First-principles data

## ZnSc2O4 in Fd-3m
LDA results
K0: 177 GPa

## C5Nb6 in Pmmm, No. 47
r²SCAN results
K0: 275 GPa

## AlGe2La2 in Immm, No. 71
r2SCAN+rVV10 results
K0: 72 GPa

## NbMoB in Cmcm
PBEsol results
K0: 275 GPa

## La4O13Si3Sr in P63, No. 173
r²SCAN results
K0: 123 GPa

## AlNi15Zn4 in P4/mmm, No. 123
r²SCAN results
K0: 195 GPa

## GeNTi3 in Pm-3m, No. 221
r²SCAN results
K0: 161 GPa

## Al11Mg17Pb in Cm, No. 8
r²SCAN results
K0: 52 GPa

## Au8Pd4Sr in I4/mmm, No. 139
r²SCAN results
K0: 128 GPa

## Cu3Rh13 in Amm2, No. 38
r²SCAN results
K0: 254 GPa

## CrPd6Te2 in I4mm
r²SCAN results
K0: 108 GPa

## PtSc4Te in Pnma, No. 62
r²SCAN results
K0: 81 GPa

## I3La4P2 in P-3m1, No. 164
r2SCAN+rVV10 results
K0: 34 GPa

## AgPr4Ru in F-43m, No. 216
r2SCAN+rVV10 results
K0: 57 GPa

## Sc3Hf2Sb3 in Cmcm
r²SCAN results
K0: 78 GPa

## BaP8 in P-1
r2SCAN+rVV10 results
K0: 44 GPa

## Rh2Si2Sr in I4/mmm, No. 139
r²SCAN results
K0: 92 GPa

## BaLu2O4 in Cmcm, No. 63
r²SCAN results
K0: 133 GPa

## BiIn2Te in R-3m, No. 166
r²SCAN results
K0: 47 GPa

## Ge2HfZr2 in P4/mbm, No. 127
r²SCAN results
K0: 134 GPa

## K2O22U7 in Pbam, No. 55
r²SCAN results
K0: 78 GPa

## PbYO in P4/nmm
r²SCAN results
K0: 73 GPa

## Mn8ZnZr3 in P3m1, No. 156
r²SCAN results
K0: 77 GPa

## N6Sc8Zr in C2/m, No. 12
r²SCAN results
K0: 150 GPa